Simulation summary

rev-vdW-DF2 gives the reaction Zn(C2H5)* → Zn* + C2H5* on Rh(111) a Zn-C bond length in the transition state (breaking bond) of 2.10 Å, an absolute value of the transition-state imaginary frequency, frozen slab of 116 1/cm, a Bader charge on the adsorbate in the transition state (net) of 0.28 e and a ΔZPE‡ (forward) of -0.05 eV.